DFT results

[r²SCAN, harmonic] La2Zr2O7 [Fd-3m], element: La: frequency of the lowest-lying optic mode at the Brillouin-zone centre (r²SCAN, imaginary taken as negative) = 54 cm⁻¹, frequency of the top phonon branch at Γ at the r2SCAN level, ignoring LO-TO splitting = 737 cm⁻¹, lowest r2SCAN vibrational frequency among modes that double the unit cell (negative for an imaginary mode) = 55 cm⁻¹, frequency of the leading phonon instability in r²SCAN (negative, 0 if no mode is unstable) = 0 cm⁻¹, upper limit of the r2SCAN phonon spectrum = 747 cm⁻¹, phonon DOS centroid (r2SCAN) = 310 cm⁻¹
[r2SCAN] TiTaSb [I4/mmm], (001) facet: workfunction = 3.51 eV
[r2SCAN] CaMg3(CO3)4 [R-3]: bulk elastic modulus = 108 GPa
[r2SCAN] RbNbTeO6 [Imma]: bulk elastic modulus = 124 GPa
[Meep, on r²SCAN] SrPd2Ag3 [P6/mmm]: WGP extinction ratio at λ = 365 nm = 22.6 dB, optical transmittance of the wire grid at a wavelength of 365 nm = 65 %
[r²SCAN+U+rVV10] calcite-type VBO3 [R-3c]: bulk elastic modulus = 210 GPa
[r2SCAN] Sc4RuAl3 [P4/mmm]: formation energy = -0.56 eV per atom
[r2SCAN] GeSiO4 [I-4] (remark: without LO-TO splitting): top zone-centre optical mode = 1031 cm⁻¹
[r2SCAN] BaRh2Ga2 [I4/mmm]: width of the photon-energy interval showing hyperbolic behaviour = 0.00 eV, CIE 1976 a,b chroma = 5, L* value = 76, redness (a*) = 5, b* value = -1, lowest plasma energy E_p over electric-field directions = 2.74 eV
[r2SCAN] Y5Zn2 [C2/c]: cell volume per atom = 28.0 Å³/atom
[r²SCAN+rVV10] Si2TeS [Pm]: cell volume per atom = 23.1 Å³/atom
[G0W0 from r²SCAN] Sb2I2F11 [C2]: quasiparticle band narrowing at the Fermi energy (G₀W₀ on top of r²SCAN) = -8 %, G0W0 occupied bandwidth (r2SCAN starting point) = 7.35 eV, quasiparticle renormalization factor Z at E_F from G₀W₀ on top of r²SCAN = 0.542
[r2SCAN] GdTaSi [P4/nmm]: net spin moment = 2.57 μB per atom
[r²SCAN with independent particles and HSE06's gap] pyrite-type zinc diselenide, gap: HSE06, wavelength: 589, thickness: 500: spread of the absorption onset energy E_onset between polarisations = 0.00 eV, absorption coefficient at 589 nm = 0.33 per μm, photovoltaic efficiency limit for an absorber thickness of 500 nm = 14.8 %, IPA optical dielectric constant = 9.21
[r2SCAN] Hg4Se3S [R3m]: cell volume per atom = 28.6 Å³/atom
[the Bethe-Salpeter equation (on r²SCAN's bands, from HSE06's gap)] BaSF [C2/m], gap: HSE06: E_opt (lowest bright exciton, band gap from HSE06) = 3.30 eV